First-principles data

According to HSE06 hybrid DFT, interstitial Ru in ferroelectric LiNbO3 (R3c) (remark: a lower state may be missing; less sure for a partly filled d or f shell; an unsure finite-size correction; the carriers may be the host's own; a charge may not be stable; the host's gap is unsure; this method missed its lab check) has an E(6+/5+) - E_VBM of 0.41 eV and an E_CBM - E(6+/5+) of 4.82 eV.
According to r²SCAN with HSE06 band edges, aluminum at an interstitial site in hawleyite (cadmium sulphide) (remark: a lower state may be missing; an unsure finite-size correction; the guest may have taken a host atom's site) has an E(3+/1+) - E_VBM of 1.80 eV and an E_CBM - E(3+/1+) of 0.31 eV.
At the r²SCAN+rVV10 + SOC level, Mn_Zr in free-standing monolayer 1T-ZrSe2 (remark: such values missed their lab check) shows an E(0/1-) - E_VBM of 0.36 eV, an E_CBM - E(0/1-) of 0.33 eV, a defect level ε(0/-1) with respect to the vacuum level of -5.48 eV, an E(1-/2-) - E_VBM of 0.80 eV, an E_CBM - E(1-/2-) of -0.11 eV and a defect level ε(-1/-2) with respect to the vacuum level of -5.03 eV.
According to DD-r²SCAN, a germanium-on-aluminum substitution paired with hydrogen at an interstitial site in aluminum nitride (lowest-energy structure taken separately for each charge) (remark: the pair may not be bound; not checked against measurements) has an E(0/2-) - E_VBM of 5.75 eV, a pressure coefficient of the (0/-2) transition level relative to the valence band maximum of 31 meV/GPa and a shift per unit pressure of the (0/-2) trap depth measured from the conduction band edge, EC − ET of 13 meV/GPa.
According to HISS, N on Ga's site in wurtzite GaN (P63mc) (net spin 0 μB at charge +2 and 1 μB at charge +1, in a metastable form at charge +1) (remark: this method missed its lab check) has an E(2+/1+) - E_VBM of 1.32 eV and an E_CBM - E(2+/1+) of 2.74 eV.
According to r²SCAN with HSE06 band edges, an antimony-on-germanium substitution in α-quartz germania (P3121) (remark: the host's gap may be too narrow; this method missed its lab check) has an E(1+/1-) - E_VBM of 3.83 eV and an E_CBM - E(1+/1-) of 1.65 eV.
According to HSE06 hybrid DFT, a substitutional sulfur impurity paired with nickel at an interstitial site in silicon (M_tot = 0 μ_B at q = 0, M_tot = 1 μ_B at q = -1, metastable state at q = 0) (remark: it has rearranged away from the named sites) has an E(0/1-) - E_VBM of 0.74 eV and an E_CBM - E(0/1-) of 0.40 eV.
At the PBEsol on r²SCAN geometries level, an extra Y atom in hydrogenated amorphous silicon nitride (SiN:H) with 20% H (mean over cells' lowest sites) (remark: not checked against measurements; the glass is a bond-switching model) shows an E(3+/1+) - E_VBM of 0.88 eV.
According to DD-RSH-CAM, Na on Y's site in cubic Y2O3 (Ia-3) (on the 8a site with 6 O neighbours at a mean 2.28 Å) (remark: the host's gap may be too wide) has an E(4+/3+) - E_VBM of 0.87 eV, an E_CBM - E(4+/3+) of 6.21 eV, an E(3+/2+) - E_VBM of 1.41 eV, an E_CBM - E(3+/2+) of 5.67 eV, an E(2+/1+) - E_VBM of 1.66 eV and an E_CBM - E(2+/1+) of 5.42 eV.
According to DD-RSH-CAM, Ce on Zr's site in ZrO2 (Pca21) (remark: less sure for a partly filled d or f shell; not checked against measurements) has an E(0/1-) - E_VBM of 4.12 eV and an E_CBM - E(0/1-) of 2.35 eV.
According to dielectric-dependent range-separated hybrid r²SCAN, fluorine adatom on free-standing single-layer 1T-ZrS2 (remark: depends on the cell's size; the same atoms are lower as another defect; one charge is never the lowest in HSE06 (negative U); such values missed their lab check) has an E(1+/0) - E_VBM of 0.88 eV, an E_CBM - E(1+/0) of 1.98 eV and a defect level ε(+1/0) with respect to the vacuum level of -6.63 eV.
According to HSE06 hybrid DFT, CH on S's site in free-standing monolayer 1T-HfS2 (remark: one charge is never the lowest in HSE06 (negative U); such values missed their lab check) has an E(1+/0) - E_VBM of 1.23 eV, an E_CBM - E(1+/0) of 0.95 eV and a defect level ε(+1/0) with respect to the vacuum level of -5.83 eV.